Calculated properties

Calculations on the neutral sulfur vacancy (V_S) (next to 2 Cd and 4 Pb) in CdPbSTe [#25] (32-atom host supercell, chemical potentials taken from the elemental phases) with MS1 (remark: doubtful: it includes the strain energy of another functional's geometry) yield a defect formation energy of 1.5 eV. With DFT (LDA), we obtain for a neutral selenium antisite on the tellurium site (Se_Te) (3-fold site) in Te₂Se [#160] (supercell of 48 atoms, under tellurium-rich conditions) (remark: doubtful: it includes the strain energy of another functional's geometry) a defect formation energy of -0.2 eV. Calculations on the neutral zirconium vacancy (V_Zr) (site 4 of 4) in Zr₇C₂N₅ [#12] (42-atom host supercell, chemical potentials taken from the elemental phases) with DFT-r2SCAN yield a defect formation energy of 7.7 eV. Calculations on a neutral Pt vacancy (site 1 of 4) in HfMoPt4Si6 [Pm] (24-atom cell, from the pure elements) with OFR2 (remark: doubtful: it includes the strain energy of another functional's geometry) yield a defect formation energy of 2.9 eV. Calculations on the neutral copper vacancy (V_Cu) (site 1 of 5) in Cu₇Ag [#10] (supercell of 32 atoms, under copper-rich conditions) with DFT-HSE06 (remark: doubtful: it includes the strain energy of another functional's geometry) yield a defect formation energy of 1.1 eV. Calculations on the neutral zirconium self-interstitial (Zrᵢ) in Zr₆MgN [#2] (24-atom host supercell, chemical potentials taken from the elemental phases) with DFT-r2SCAN yield a defect formation energy of 2.3 eV. With SevenNet-0+D3(BJ) (machine-learned potential), we obtain for a neutral Se vacancy (next to 3 Bi) in In2Bi2Se5 [P-3m1] (36-atom cell, from the pure elements) a defect formation energy of 1.6 eV. With optPBE-vdW, we obtain for a neutral W-on-Se antisite (site 3 of 3) in W3VS5Se3 [Pm] (24-atom cell, from the pure elements) (remark: doubtful: it includes the strain energy of another functional's geometry) a defect formation energy of 3.8 eV. Calculations on neutral hydrogen in an interstitial position (Hᵢ) in AlGa₅As₂Sb₄ [#25] (24-atom host supercell, chemical potentials taken from the elemental phases) with DFT-PBEsol yield a defect formation energy of 1.2 eV. Calculations on the neutral aluminum vacancy (V_Al) (6-fold site) in Al₇Ag₂La₃ [#166] (48-atom host supercell, chemical potentials taken from the elemental phases) with DFT-r2SCAN yield a defect formation energy of 2.1 eV. With DFT-HSE06, we obtain for a neutral Sc vacancy (site 1 of 2) in ScAgTe2 [P2/m] (32-atom cell, from the pure elements) (remark: doubtful: it includes the strain energy of another functional's geometry) a defect formation energy of 4.9 eV. With DFT (LDA), we obtain for the neutral antimony vacancy (V_Sb) in GaSb [#136] (supercell of 32 atoms, under gallium-rich conditions) (remark: doubtful: it includes the strain energy of another functional's geometry) a defect formation energy of 2.6 eV.